Computed values

Within HISS, BeZn4Se5 (I-4) is found to have a calculated band-gap energy of 3.33 eV.
tetragonal Ca2IrAgC (P4/mmm, tetragonal) was studied in DFT-HSE06, where its calculated band-gap energy equals 0.00 eV.